Li2Rb2SeTe in Imma was studied in mBEEF, where its ΔEf equals -1.27 eV atom⁻¹.
Pb2SrTe3 in P-3m1 was studied in PET-OMAD-S (machine-learned potential), where its ΔEf equals -0.81 eV atom⁻¹.
Cu4PdZr in F-43m was studied in r2SCAN+rVV10, where its ΔEf equals -0.35 eV atom⁻¹.
Within HSE, BiInO3 in Cm is found to have a ΔEf of -1.31 eV atom⁻¹.
Within r2SCAN+rVV10, Co3GaMg2 in R-3m is found to have a ΔEf of -0.14 eV atom⁻¹.
Within GGA-PBEsol, CaCu2InS4 in I-42m is found to have a ΔEf of -0.77 eV atom⁻¹.
AlCu3 in P63/mmc was studied in MS-B86bl (remark: doubtful: it includes the strain energy of another functional's geometry), where its ΔEf equals -0.23 eV atom⁻¹. Experimentally, AlCu3 (phase not stated) has a formation enthalpy of -0.182 eV/atom (298 K).
Within DFT-LDA, SSe2TeZn4 in Pmm2 is found to have a ΔEf of -0.65 eV atom⁻¹.
C3F3La2O9Y in Amm2 was studied in r2SCAN+D3(BJ)-ATM, where its ΔEf equals -2.95 eV atom⁻¹.
B7PSb6 in I-4m2 was studied in SevenNet-0 (machine-learned potential), where its ΔEf equals 0.29 eV atom⁻¹.
Al2SSe2 in Cc was studied in BEEF-vdW, where its ΔEf equals -0.95 eV atom⁻¹.
Within PET-OMAD-S (machine-learned potential), CN2Ti3 in I4/mmm is found to have a ΔEf of -1.66 eV atom⁻¹.
Within OFR2, HfTe6Ti in Pm (remark: doubtful: it includes the strain energy of another functional's geometry) is found to have a ΔEf of -0.60 eV atom⁻¹.
NbS4W2 in C2/m was studied in optB88-vdW (remark: doubtful: it includes the strain energy of another functional's geometry), where its ΔEf equals -0.78 eV atom⁻¹.
Within PET-MAD-S 1.6 (machine-learned potential), F3K2Na in I4/mmm is found to have a ΔEf of -2.91 eV atom⁻¹.
Se4W2Zn in Fd-3m was studied in HSE, where its ΔEf equals -0.04 eV atom⁻¹.